| Crystal | Symmetry | Case | Theory | Remark | Result | expt. |
|---|---|---|---|---|---|---|
| tetragonal GeO2 | I-4, #82 | - | WC | doubtful: it includes the strain energy of another functional's geometry | E_form -1.54 eV atom⁻¹ | GeO2 (phase not stated): formation enthalpy = -535 kJ/mol |
| orthorhombic MoTi3N4 | Pmmm, #47 | - | DFT-PBEsol | - | average volume per atom 9.4 A^3/atom | - |
| cubic ZrTa3C4 | Pm-3m, #221 | - | HISS+SOC | - | DOS within ~0.2 eV of EF 0.247 states/eV per atom | - |
| orthorhombic Cu2GeS3 | Imm2, #44 | -0.75% uniaxial strain along [010] | MACE-MPA-0 (machine-learned potential) | - | lowest zone-center optical phonon frequency (negative if imaginary) 71.02 cm⁻¹ | - |